## Pd<sub>3</sub>PtAl<sub>3</sub>Si in R3
r2SCAN meta-GGA results
net magnetic moment μ: 0.0 Bohr magnetons per atom